Crystal  Symmetry  Case  Functional  Average volume per atom [Å^3/atom]
BaVNiP2  I-4m2  +0.8% biaxial strain in the (110) plane  SevenNet-0 (machine-learned potential)  19
BaSrTe2  P4/mmm  -  MS-B86bl  42
ordered Sn0.25Si0.75  Pmmn, orthorhombic  -2.25% (010) biaxial strain  PET-OMat-S (machine-learned potential)  23
Al2Ni  Fm-3m, cubic  -  DFT (LDA)  14